Calculated properties

At the r2SCAN level, CrMnAs [P4/nmm] shows a mean on-site interatomic force constant (IFC) for Cr of 112 N/m, a mean on-site interatomic force constant (IFC) for Mn of 66 N/m and a mean on-site interatomic force constant (IFC) for As of 131 N/m.

At the r2SCAN+rVV10 level, orthorhombic Ga₂BaTe₂S₂ [Cccm] shows a mean on-site interatomic force constant (IFC) for Ba of 56 N/m, a mean on-site interatomic force constant (IFC) for Ga of 154 N/m, a mean on-site interatomic force constant (IFC) for Te of 108 N/m and a mean on-site interatomic force constant (IFC) for S of 113 N/m.

According to r2SCAN, rhombohedral ErNaS₂ [R3̄m] has a mean on-site interatomic force constant (IFC) for Na of 34 N/m, a mean on-site interatomic force constant (IFC) for Er of 146 N/m and a mean on-site interatomic force constant (IFC) for S of 106 N/m.

According to r2SCAN, Ge3N4 [P31c] has a mean on-site interatomic force constant (IFC) for Ge of 477 N/m and a mean on-site interatomic force constant (IFC) for N of 373 N/m.

According to r2SCAN+rVV10, tetragonal ZnCs₃Br₅ [I4/mcm] has a mean on-site interatomic force constant (IFC) for Cs of 26 N/m, a mean on-site interatomic force constant (IFC) for Zn of 115 N/m and a mean on-site interatomic force constant (IFC) for Br of 48 N/m.

At the r2SCAN+rVV10 level, tetragonal GaZn₂CuTe₄ [I4̄2m] shows a mean on-site interatomic force constant (IFC) for Cu of 70 N/m, a mean on-site interatomic force constant (IFC) for Zn of 89 N/m, a mean on-site interatomic force constant (IFC) for Ga of 127 N/m and a mean on-site interatomic force constant (IFC) for Te of 132 N/m.

According to r2SCAN+rVV10, InGa2Sb3 [Cc] has a mean on-site interatomic force constant (IFC) for In of 119 N/m, a mean on-site interatomic force constant (IFC) for Ga of 124 N/m and a mean on-site interatomic force constant (IFC) for Sb of 146 N/m.

According to r2SCAN, tetragonal MnZn₃Se₄ [I4̄2m] has a mean on-site interatomic force constant (IFC) for Zn of 95 N/m, a mean on-site interatomic force constant (IFC) for Mn of 106 N/m and a mean on-site interatomic force constant (IFC) for Se of 132 N/m.